compound; symmetry; theory; formation enthalpy [eV/atom]
ThMoCN2; Cc; r²SCAN; -0.8